Within HSEsol, chalcopyrite MgSnAs2 (space group I-42d) is found to have a theoretical least direct gap of 1.28 eV, a density of 4.50 g/cm³ and an energy above competing phases of -25 meV/atom. K6Na3AlSb4 (space group P63/mmc) was studied in HSE06, where its theoretical least direct gap equals 1.47 eV. Within HSE06, orthorhombic SbO(AsO4) (space group P2_12_12_1, No. 19) is found to have a theoretical least direct gap of 3.99 eV and a theoretical band gap with spin-orbit coupling of 3.97 eV. monoclinic HfGe2O6 (space group C2/c, No. 15) was studied in HSE06, where its theoretical least direct gap equals 6.00 eV, its theoretical band gap with spin-orbit coupling equals 5.99 eV, its density equals 5.48 g/cm³ and its energy above competing phases equals 25 meV/atom. Within HSE06, triclinic La4PtSi5O18 (space group P1, No. 1) is found to have a theoretical least direct gap of 2.63 eV. Ba2ZrS4 (space group Pnma) (no spin) was studied in r2SCANh, where its theoretical least direct gap equals 3.36 eV and its density equals 3.87 g/cm³. Within HSE06, orthorhombic AgSbSe (space group Pnma, No. 62) is found to have a theoretical least direct gap of 0.63 eV and a theoretical band gap with spin-orbit coupling of 0.47 eV. Within HSE06, Sb3AsTe6 (space group R3m) is found to have a theoretical least direct gap of 0.43 eV and a theoretical band gap with spin-orbit coupling of 0.00 eV.